compound; symmetry; case; method; remark; substitution energy [eV]
BaH4O2I2; No. 15; Te(I) defect, on 1 of 8 sublattice sites; MACE-MPA-0+D3(BJ) (machine-learned potential); -; 2.42
C54-titanium disilicide; -; Bi(Ti) defect, on 1 of 12 sublattice sites; PET-OMat-S (machine-learned potential); -; 5.85
In4Ga3P3Sb4; P1; Pb substituting for In (site 2 of 4), 1 in 8; r2SCAN meta-GGA; doubtful; 1.14
B11 TiAg; No. 129; Cd(Ag) defect, on 1 of 16 sublattice sites; DFT (PBEsol); -; -0.11
Ti5Si3; P63/mcm; C substituting for Si, 1 in 12; HSE06 hybrid DFT; -; 2.08
InGa4As2Sb3; No. 22; Zn(Ga) defect (site 2 of 2), on 1 of 12 sublattice sites; r2SCAN meta-GGA; -; 0.49
Sc5AgS8; I-4m2; Se substituting for S (next to 4 Sc), 1 in 16; optB88-vdW; doubtful: it includes the strain energy of another functional's geometry; 0.69
HfSnPt2Se8; No. 10; Ga(Pt) defect (site 2 of 2), on 1 of 4 sublattice sites; DFT-LDA; doubtful: it includes the strain energy of another functional's geometry; -0.55
Ba2SrTi3O9; Cm; Ca substituting for Ba, 1 in 4; DFT (PBEsol); doubtful; 0.25
Nb3Al2C; P4132; Zn substituting for Al, 1 in 8; r2SCAN meta-GGA; -; 0.34
pyrite-type tin(IV) oxide; -; Zn(Sn) defect, on 1 of 16 sublattice sites; N12; -; 4.78
Ba2IrO4; I4/mmm; Cd substituting for Ir, 1 in 5; HSE06 hybrid DFT; -; -0.46
CdI2-type silicon(IV) sulfide; -; Mo(Si) defect, on 1 of 9 sublattice sites; r2SCAN+rVV10; -; 0.67
ilmenite-type zinc metatitanate; No. 148; Se(Ti) defect, on 1 of 8 sublattice sites; DFT (PBEsol); -; 7.91
minium (trilead tetraoxide); -; Pd(Pb) defect (6-fold site), on 1 of 12 sublattice sites; DFT-LDA; doubtful: it includes the strain energy of another functional's geometry; 1.14
Al6C3N2; No. 166; Co(Al) defect (next to 3 C), on 1 of 18 sublattice sites; DFT (PBEsol); -; 2.60
InGa2Al5P8; No. 6; Zn(Al) defect (site 3 of 5), on 1 of 10 sublattice sites; AM05; doubtful: it includes the strain energy of another functional's geometry; 1.36
V5RuGe2; No. 115; Cu(Ru) defect, on 1 of 4 sublattice sites; MACE-MPA-0 (machine-learned potential); -; 1.45
L12 VCo3; -; As(V) defect, on 1 of 8 sublattice sites; r2SCAN meta-GGA; -; 0.83
SrLaIr2Ga2; No. 164; Pt(Ir) defect, on 1 of 8 sublattice sites; DFT (PBEsol); -; -0.99
HfZrCS; No. 164; Se(S) defect, on 1 of 8 sublattice sites; DFT (PBEsol); -; 0.84
Pt2Ge; P31m; Rh substituting for Ge (site 1 of 2), 1 in 9; DFT (PBEsol); -; 2.55
Zr3TiVGe3; No. 162; Sb(Ge) defect, on 1 of 12 sublattice sites; r2SCAN meta-GGA; -; 0.60
BaAg2Sn2; No. 139; Rb(Ba) defect, on 1 of 5 sublattice sites; PET-MAD-S 1.6 (machine-learned potential); -; 1.91
SnSi2Ge3; P-4m2; Sb substituting for Ge (site 2 of 4), 1 in 12; r2SCAN meta-GGA; -; 0.97
WRh3; No. 194; Sn(W) defect, on 1 of 6 sublattice sites; DFT (PBEsol); -; 0.04
Sr2Pt6BSb; No. 166; C(B) defect, on 1 of 4 sublattice sites; DFT-LDA; doubtful: it includes the strain energy of another functional's geometry; 1.83
Hf2CuAs4; No. 115; Zn(Cu) defect, on 1 of 4 sublattice sites; SevenNet-0 (machine-learned potential); -; 0.04
Sn3ZnO4; No. 38; Sb(Zn) defect (site 1 of 2), on 1 of 4 sublattice sites; r2SCAN+rVV10; -; 0.67
MgY3O; No. 166; Cd(Mg) defect, on 1 of 7 sublattice sites; DFT-LDA; doubtful: it includes the strain energy of another functional's geometry; -0.79
Ba2ZrTiO6; No. 99; Ta(Zr) defect, on 1 of 4 sublattice sites; r2SCAN+D3(BJ); -; 1.89
Fe3Ge; Fm-3m; Ni substituting for Ge, 1 in 8; r2SCAN meta-GGA; -; 0.09